Simulation summary

an In vacancy near the interface of amorphous Al2O3 on amorphous In3GaZn2O8, 2.3 Å into the amorphous In3GaZn2O8 from interface 1 | TASK (remark: one site in one model; a metastable level in HSE06; the glass itself may hold the carrier; includes a wider rearrangement of the stack; the same calculation in HSE06 missed its lab check) | -1/-2 CTL referenced to the VBM of amorphous In3GaZn2O8: 0.92 eV | -2/-3 CTL referenced to the VBM of amorphous In3GaZn2O8: 0.82 eV